Calculated properties

Q: What does HSE06 give for CaCo2Si2 [I4/mmm, no. 139]?
A: The computed band gap is 0.00 eV.

Q: What does vdW-DF-cx give for LiHgBiF6 [P3, no. 143] (-0.5% uniaxial strain along [0001])?
A: The computed band gap is 3.05 eV.

Q: What does HSE06 give for ZnY4Se7 [Cm, no. 8]?
A: The computed band gap is 1.39 eV.

Task: estimate the M08-HX result for RbLiSe [P4/nmm, no. 129].
Answer: computed band gap 4.88 eV

Q: What does DSH give for anhydrous copper nitroprusside (FeCuC5N6O) (-2.4% biaxial strain in the (001) plane)?
A: The computed band gap is 6.50 eV.

Task: estimate the HSE06 result for Ti2PdB2 [Cmmm, no. 65].
Answer: computed band gap 0.00 eV

Task: estimate the HSE06 result for KSc2NbO6 [C2/m] (on the lattice of KY2NbO6).
Answer: computed band gap 4.70 eV

Task: estimate the r²SCAN+rVV10 result for BaCrF6 [R-3m, no. 166] (+1% biaxial strain in the (0001) plane, other dimensions held) (remark: doubtful: the run may have ended in a false, metastable or unconverged electronic or spin state).
Answer: computed band gap 0.00 eV

Task: estimate the sX-LDA result for In4AsPBi2 [I-4] (+1.5% biaxial strain in the (001) plane).
Answer: computed band gap 0.00 eV

Task: estimate the DD-RSH-CAM result for MoN2 (molybdenum dinitride) [P63/mmc, no. 194].
Answer: computed band gap 1.41 eV

Task: estimate the PBEsol+DMFT result for LaRu2SiAs [I4mm, no. 107] (at 6 GPa).
Answer: computed band gap 0.00 eV

Task: estimate the PBEsol0 result for In2CdF4 [I4/mmm, no. 139] (+3.6% biaxial strain in the (001) plane, other dimensions held).
Answer: computed band gap 2.48 eV

Task: estimate the r2SCAN result for Au3In [Pmm2, no. 25] (on the lattice of Au3Ag).
Answer: computed band gap 0.00 eV

Q: What does HSE06 give for RhP (rhodium monophosphide) [Pnma, no. 62]?
A: The computed band gap is 0.00 eV.
Experimentally, RhP (phase not stated) has a band gap of 0 eV (a metal, no gap).

Task: estimate the r²SCAN+rVV10 result for Cs2Cd2BrCl5 [Cm, no. 8] (on the lattice of Cs2Pb2BrCl5).
Answer: computed band gap 2.98 eV

Q: What does PBEsol give for MgScSn2 [P4/mmm, no. 123]?
A: The computed band gap is 0.00 eV.

Task: estimate the HISS result for Sn3Si2Ge [Cm].
Answer: computed band gap 1.05 eV

Q: What does sX-LDA give for TiGaN2 [P4/mmm, no. 123]?
A: The computed band gap is 0.00 eV.

Q: What does WC give for GaNbO4 (gallium orthoniobate) [F-43m, no. 216] (on the lattice of AlNbO4)?
A: The computed band gap is 5.37 eV.

Task: estimate the AM05 result for In2Au4PBi [I4/mmm, no. 139].
Answer: computed band gap 0.00 eV

Task: estimate the optPBE-vdW result for PbSe2 (lead diselenide) [I4/mcm, no. 140].
Answer: computed band gap 0.00 eV

Task: estimate the B1WC result for LuOF [Pnma].
Answer: computed band gap 6.77 eV

Q: What does HSE06 give for ScGaAl [P-6m2]?
A: The computed band gap is 0.00 eV.

Task: estimate the BEEF-vdW result for Cu3Ag3Al2 [P-62m].
Answer: computed band gap 0.00 eV

Q: What does PBEsol+SOC give for Si3GeSn2 [P3m1, no. 156] (-0.75% biaxial strain in the (0001) plane)?
A: The computed band gap is 0.00 eV.

Q: What does HSE06+D3(BJ) give for In4Se3S [R3m, no. 160] (+1% uniaxial strain along [11-20])?
A: The computed band gap is 1.18 eV.

Q: What does rSCAN give for SiSn [P-6m2, no. 187] (+0.8% biaxial strain in the (0001) plane)?
A: The computed band gap is 0.26 eV.

Q: What does DD-RSH-CAM give for TlGaCl2F4 [C2/m, no. 12]?
A: The computed band gap is 4.31 eV.

Task: estimate the HSE06 result for OsSi4P4 [P1, no. 1] (+3% uniaxial strain along [010]).
Answer: computed band gap 2.19 eV

Task: estimate the LDA result for Mg2HgZnSe4 [R3m, no. 160].
Answer: computed band gap 0.49 eV

Q: What does r²SCANh give for SrSc2O4 [Cmcm]?
A: The computed band gap is 4.21 eV.

Task: estimate the AK13 result for InNbO4 (indium orthoniobate) [Pnc2, no. 30].
Answer: computed band gap 3.71 eV